low-cristobalite SiO2(101) (single-silanol coverage: 4.9 nm⁻²), band of the skeletal bend at C bonded to Mo and O (mixed with the skeletal bend at Mo bonded to five C and O; the highest in wavenumber of 4 such; one mode per cell) at the reacting site after the step Mo(CO)6 → Mo(CO)5* + CO, 1.6 nm² supercell
functional: r2SCAN+rVV10
remark: not checked against measurements; the product may have lower forms
infrared intensity (per cell, field normal to the surface): 6.2 km/mol